Relaxed structures from a DFT study of Ba on Hf's site next to Nb on Hf's site in HfO2 (P21/c)

They can include metastable forms and reference structures, such as a clean host or a free molecule. Learned potentials proposed many of the starting structures, and made any amorphous part.

A periodic cell (BaHf46NbO96, charge -1), relaxed in r2SCAN:
144
Lattice="-4.2421 10.3633 -5.2226 4.2421 10.3633 5.2226 11.0983 -5.1817 -5.2226" pbc="T T T"
Hf 7.76 7.609 -8.927
O 6.049 6.562 -8.124
O 6.43 3.7 -7.974
O 6.646 9.17 -7.743
O 8.449 1.809 -6.973
O 3.357 6.925 -7.008
O 8.46 7.275 -7.027
Hf -0.021 7.992 -6.741
Hf 5.127 7.96 -6.749
Ba 7.424 5.226 -6.433
Hf 7.3 0.207 -6.321
Hf 2.186 5.397 -6.323
Hf 2.201 10.566 -6.295
Hf 7.324 10.593 -6.312
O 3.899 4.342 -6.058
O 9.116 9.637 -6.085
O 9.045 -0.843 -6.047
O -1.185 9.503 -6.012
O 3.926 9.493 -6.038
O 9.5 4.325 -5.83
O 10.864 -3.845 -5.392
O 5.712 1.25 -5.356
O 10.866 1.328 -5.326
O 0.612 6.524 -5.341
O 10.855 6.531 -5.283
O 0.621 11.695 -5.321
O 5.715 11.698 -5.341
O 10.864 11.721 -5.316
O 5.634 6.614 -5.184
O 1.119 9.026 -5.104
O 6.275 9.059 -5.122
O 6.021 3.661 -5.031
O 8.035 0.872 -4.412
O 2.885 6.003 -4.389
O -2.206 11.21 -4.36
O 2.924 11.199 -4.396
O 8.03 11.223 -4.387
Hf 4.66 10.127 -4.151
Hf 9.727 15.333 -4.172
Hf 9.759 -0.203 -4.125
Hf 4.646 4.968 -4.13
O 8.23 5.995 -4.099
Hf 9.763 10.14 -4.14
Hf -0.466 10.15 -4.116
Nb 9.768 4.944 -4.042
Hf 6.823 2.332 -3.696
Hf 12.039 2.365 -3.688
Hf 1.775 7.554 -3.709
Hf 6.844 7.557 -3.678
Hf 11.998 7.563 -3.703
Hf 1.754 12.728 -3.69
Hf 6.823 12.734 -3.712
Hf 11.958 12.737 -3.712
O 8.616 3.453 -3.463
O 8.605 8.611 -3.452
O -1.54 13.814 -3.525
O 3.49 13.782 -3.455
O 8.552 -1.678 -3.418
O 3.474 3.445 -3.409
O 3.502 8.605 -3.436
O 8.415 13.889 -3.43
O -1.684 8.69 -3.346
O 5.288 1.247 -2.72
O 10.412 1.291 -2.723
O 0.205 6.422 -2.73
O 5.289 6.413 -2.665
O 10.457 6.411 -2.719
O 10.415 11.539 -2.715
O 0.171 11.612 -2.698
O 5.262 11.588 -2.72
O 5.294 16.801 -2.729
O 5.783 -1.248 -2.494
O 0.696 3.925 -2.498
O 5.804 3.921 -2.478
O 10.866 3.952 -2.512
O 0.691 9.094 -2.506
O 5.806 9.083 -2.521
O 10.914 9.068 -2.494
O 0.728 14.317 -2.509
O 5.752 14.288 -2.502
O 2.502 1.74 -1.775
O 7.6 1.736 -1.783
O 12.715 1.791 -1.758
O 2.48 6.94 -1.776
O 12.731 6.922 -1.793
O 2.473 12.105 -1.784
O 7.556 12.076 -1.802
O 2.494 17.291 -1.78
O 7.563 6.968 -1.734
Hf -0.883 2.811 -1.527
Hf 4.226 2.815 -1.514
Hf 9.327 2.794 -1.514
Hf -0.818 7.918 -1.53
Hf 4.218 7.984 -1.516
Hf 9.318 7.991 -1.522
Hf 9.25 13.134 -1.542
Hf -0.872 13.208 -1.541
Hf 4.206 13.156 -1.527
Hf 1.323 0.222 -1.087
Hf 1.349 5.382 -1.082
Hf 6.43 5.398 -1.078
Hf 11.542 5.42 -1.082
Hf 1.308 10.559 -1.05
Hf 6.413 10.559 -1.088
Hf 1.331 15.768 -1.073
O 8.164 4.339 -0.844
O 13.264 4.335 -0.837
O 3.089 4.364 -0.846
O 3.096 9.545 -0.843
O 8.158 9.507 -0.827
O 3.061 14.695 -0.828
O 4.864 6.534 -0.088
O 9.945 6.516 -0.125
O 4.875 11.7 -0.117
O 5.372 3.843 0.112
O 10.443 3.841 0.087
O 0.248 3.868 0.104
O 5.375 9.024 0.102
O 10.467 9.012 0.106
O 0.267 14.229 0.121
O 5.358 14.199 0.107
O 0.267 19.408 0.055
O 0.516 9.019 0.205
O 2.076 6.026 0.827
O 7.153 6.014 0.847
O 12.243 6.06 0.792
O 2.099 11.246 0.821
O 7.169 11.212 0.816
O 2.081 16.4 0.835
Hf 3.828 4.984 1.09
Hf 8.888 4.965 1.083
Hf 8.895 10.14 1.078
Hf 3.802 10.157 1.081
Hf 3.8 15.319 1.077
Hf 6.003 7.562 1.532
Hf 11.112 7.571 1.534
Hf 6.01 12.739 1.526
O 2.682 8.616 1.804
O 7.734 8.616 1.789
O 2.632 13.814 1.787
O 4.433 6.45 2.524
O 4.443 11.625 2.483
O 4.964 9.125 2.707
Hf 3.379 8.004 3.701

A periodic cell (BaHf46NbO96, charge -2, net moment 1 μB), relaxed in r2SCAN:
144
Lattice="-4.2421 10.3633 -5.2226 4.2421 10.3633 5.2226 11.0983 -5.1817 -5.2226" pbc="T T T"
Hf 7.762 7.598 -8.92
O 6.057 6.548 -8.113
O 6.429 3.704 -7.972
O 6.649 9.16 -7.745
O 3.348 6.926 -7.008
O 8.47 7.255 -7.033
O 8.44 1.854 -6.937
Hf -0.02 7.994 -6.745
Hf 5.128 7.952 -6.746
Ba 7.423 5.207 -6.392
Hf 7.305 0.216 -6.319
Hf 2.182 5.396 -6.321
Hf 2.204 10.566 -6.298
Hf 7.317 10.59 -6.309
O 9.052 -0.837 -6.058
O 3.889 4.338 -6.06
O 9.109 9.627 -6.075
O 9.617 4.466 -5.962
O -1.18 9.511 -6.023
O 3.93 9.494 -6.046
O 10.865 -3.847 -5.389
O 5.712 1.246 -5.361
O 10.854 1.311 -5.326
O 0.606 6.524 -5.338
O 10.901 6.591 -5.292
O 0.623 11.693 -5.322
O 5.714 11.7 -5.348
O 10.867 11.733 -5.315
O 5.594 6.612 -5.196
O 1.122 9.022 -5.119
O 6.28 9.051 -5.127
O 5.997 3.649 -5.025
O 8.023 0.84 -4.397
O 2.874 5.992 -4.386
O -2.202 11.203 -4.361
O 2.923 11.19 -4.393
O 8.032 11.239 -4.395
Hf 4.672 10.12 -4.152
Hf 9.726 15.333 -4.169
Hf 9.761 -0.212 -4.126
Hf 4.644 4.971 -4.126
Nb 9.829 4.958 -4.101
O 8.159 6.038 -4.09
Hf -0.46 10.147 -4.119
Hf 9.763 10.146 -4.131
Hf 6.85 2.346 -3.689
Hf 12.024 2.362 -3.685
Hf 6.876 7.515 -3.685
Hf 1.774 7.556 -3.711
Hf 11.99 7.562 -3.693
Hf 1.757 12.721 -3.69
Hf 6.818 12.737 -3.72
Hf 11.964 12.747 -3.706
O 8.608 3.423 -3.476
O -1.543 13.817 -3.525
O 3.489 13.779 -3.456
O 8.56 -1.699 -3.429
O 3.467 3.447 -3.406
O 3.506 8.597 -3.448
O -1.66 8.667 -3.37
O 8.596 8.659 -3.419
O 8.413 13.89 -3.429
O 5.288 1.25 -2.716
O 10.412 1.276 -2.722
O 0.204 6.426 -2.725
O 5.284 6.413 -2.662
O 10.437 6.452 -2.686
O 10.421 11.548 -2.712
O 0.174 11.613 -2.705
O 5.26 11.599 -2.727
O 5.286 16.801 -2.724
O 5.787 -1.248 -2.501
O 0.696 3.929 -2.498
O 5.794 3.922 -2.471
O 10.895 3.943 -2.506
O 0.715 9.095 -2.536
O 5.792 9.101 -2.512
O 10.928 9.083 -2.491
O 0.728 14.318 -2.505
O 5.748 14.291 -2.502
O 2.497 1.745 -1.771
O 7.595 1.741 -1.769
O 12.723 1.776 -1.761
O 2.483 6.939 -1.779
O 12.743 6.915 -1.791
O 2.474 12.103 -1.784
O 7.553 12.076 -1.805
O 2.489 17.3 -1.769
O 7.546 6.995 -1.696
Hf -0.88 2.808 -1.527
Hf 4.229 2.814 -1.515
Hf 9.324 2.81 -1.543
Hf -0.797 7.94 -1.517
Hf 4.224 7.99 -1.522
Hf 9.322 7.991 -1.522
Hf 9.247 13.132 -1.541
Hf -0.872 13.213 -1.537
Hf 4.204 13.154 -1.528
Hf 1.323 0.221 -1.087
Hf 1.348 5.386 -1.08
Hf 6.43 5.404 -1.082
Hf 11.531 5.42 -1.095
Hf 1.294 10.557 -1.051
Hf 6.413 10.555 -1.09
Hf 1.326 15.769 -1.066
O 3.105 9.555 -0.853
O 8.163 4.348 -0.844
O 13.266 4.335 -0.836
O 3.089 4.365 -0.846
O 8.159 9.52 -0.816
O 3.061 14.701 -0.828
O 4.862 6.536 -0.087
O 9.94 6.514 -0.109
O 4.875 11.7 -0.118
O 5.371 3.84 0.115
O 10.439 3.845 0.084
O 0.251 3.859 0.103
O 0.559 8.947 0.134
O 5.376 9.023 0.108
O 10.47 9.009 0.101
O 5.354 14.197 0.107
O 0.269 14.254 0.132
O 0.271 19.412 0.059
O 2.072 6.024 0.827
O 12.242 6.056 0.791
O 2.091 11.229 0.828
O 7.168 11.214 0.825
O 7.143 6.004 0.86
O 2.074 16.392 0.853
Hf 3.827 4.984 1.089
Hf 8.886 4.966 1.083
Hf 8.901 10.146 1.076
Hf 3.794 10.153 1.077
Hf 3.798 15.32 1.082
Hf 6.003 7.562 1.534
Hf 11.11 7.566 1.531
Hf 6.009 12.738 1.526
O 2.679 8.611 1.802
O 7.736 8.614 1.787
O 2.64 13.803 1.781
O 4.434 6.448 2.525
O 4.444 11.623 2.483
O 4.961 9.124 2.71
Hf 3.373 8.005 3.701

A periodic cell (BaHf46NbO96, charge -3, net moment 2 μB), relaxed in r2SCAN:
144
Lattice="-4.2421 10.3633 -5.2226 4.2421 10.3633 5.2226 11.0983 -5.1817 -5.2226" pbc="T T T"
Hf 7.762 7.59 -8.916
O 6.064 6.538 -8.1
O 6.442 3.708 -7.962
O 6.651 9.154 -7.745
O 8.437 1.835 -6.954
O 3.345 6.923 -7.004
O 8.475 7.247 -7.042
Hf 5.131 7.946 -6.741
Hf -0.019 7.993 -6.745
Hf 7.306 0.217 -6.321
Ba 7.441 5.2 -6.346
Hf 2.18 5.393 -6.317
Hf 2.203 10.565 -6.301
Hf 7.309 10.597 -6.312
O 9.053 -0.846 -6.057
O 3.885 4.336 -6.06
O 9.639 4.454 -6.073
O 9.099 9.619 -6.066
O -1.17 9.526 -6.039
O 3.931 9.492 -6.049
O 10.87 -3.849 -5.382
O 5.71 1.24 -5.368
O 5.712 11.71 -5.357
O 10.848 1.305 -5.325
O 0.603 6.523 -5.339
O 10.914 6.622 -5.297
O 0.623 11.692 -5.321
O 10.867 11.738 -5.317
O 5.573 6.613 -5.192
O 1.124 9.017 -5.13
O 6.281 9.054 -5.13
O 5.984 3.641 -5.018
O 8.011 0.812 -4.394
O 2.869 5.983 -4.384
O -2.201 11.193 -4.357
O 2.92 11.183 -4.391
O 8.031 11.252 -4.403
Hf 4.676 10.122 -4.156
Hf 9.733 15.33 -4.162
Hf 9.762 -0.217 -4.127
Hf 4.644 4.972 -4.123
Nb 9.922 4.979 -4.124
O 8.172 6.101 -4.103
Hf -0.457 10.139 -4.12
Hf 9.76 10.149 -4.127
Hf 6.872 2.35 -3.682
Hf 12.01 2.37 -3.686
Hf 6.893 7.506 -3.683
Hf 1.774 7.555 -3.713
Hf 11.988 7.561 -3.681
Hf 1.755 12.716 -3.689
Hf 6.814 12.742 -3.727
Hf 11.966 12.744 -3.71
O 8.597 3.383 -3.485
O 3.512 8.592 -3.457
O -1.546 13.819 -3.527
O 3.485 13.774 -3.453
O 8.565 -1.711 -3.429
O 3.465 3.445 -3.404
O -1.632 8.62 -3.428
O 8.588 8.69 -3.391
O 8.418 13.891 -3.427
O 5.283 1.246 -2.709
O 10.412 1.268 -2.724
O 0.22 6.409 -2.734
O 5.285 6.412 -2.659
O 0.172 11.612 -2.711
O 5.26 11.607 -2.733
O 10.407 11.556 -2.715
O 5.283 16.799 -2.714
O 10.452 6.504 -2.626
O 0.735 9.091 -2.558
O 5.791 -1.251 -2.505
O 0.699 3.922 -2.495
O 5.789 3.924 -2.465
O 10.955 3.914 -2.482
O 5.784 9.117 -2.506
O 10.936 9.098 -2.489
O 0.725 14.316 -2.502
O 5.745 14.292 -2.5
O 7.592 1.734 -1.76
O 2.492 1.752 -1.763
O 12.738 1.758 -1.771
O 2.488 6.94 -1.782
O 12.771 6.896 -1.793
O 2.473 12.099 -1.786
O 7.55 12.081 -1.806
O 2.485 17.307 -1.761
O 7.539 7.006 -1.672
Hf 9.315 2.841 -1.577
Hf -0.875 2.805 -1.524
Hf 4.231 2.813 -1.515
Hf -0.802 7.948 -1.525
Hf 4.226 7.997 -1.526
Hf 9.325 7.985 -1.513
Hf 4.198 13.149 -1.529
Hf 9.251 13.131 -1.541
Hf -0.874 13.217 -1.534
Hf 1.325 0.219 -1.087
Hf 1.347 5.393 -1.08
Hf 6.426 5.409 -1.079
Hf 11.525 5.42 -1.092
Hf 1.273 10.551 -1.054
Hf 6.417 10.557 -1.09
Hf 1.324 15.767 -1.064
O 3.109 9.563 -0.861
O 8.149 4.348 -0.831
O 13.271 4.33 -0.827
O 3.09 4.368 -0.848
O 8.156 9.53 -0.806
O 3.062 14.701 -0.833
O 4.859 6.54 -0.086
O 9.931 6.51 -0.082
O 4.877 11.702 -0.119
O 5.366 3.839 0.119
O 0.255 3.856 0.105
O 10.432 3.857 0.09
O 0.592 8.939 0.112
O 5.377 9.024 0.111
O 10.468 9 0.102
O 5.351 14.195 0.109
O 0.267 14.268 0.138
O 0.276 19.413 0.062
O 2.073 6.027 0.823
O 12.248 6.057 0.793
O 2.094 11.231 0.821
O 7.166 11.214 0.834
O 7.132 5.999 0.873
O 2.069 16.377 0.852
Hf 3.822 4.986 1.087
Hf 8.881 4.966 1.089
Hf 8.904 10.15 1.076
Hf 3.787 10.153 1.071
Hf 3.798 15.318 1.085
Hf 6 7.564 1.535
Hf 11.11 7.561 1.534
Hf 6.008 12.738 1.529
O 2.683 8.61 1.8
O 7.739 8.61 1.785
O 2.644 13.801 1.785
O 4.436 6.445 2.525
O 4.447 11.618 2.483
O 4.962 9.122 2.712
Hf 3.368 8.008 3.699
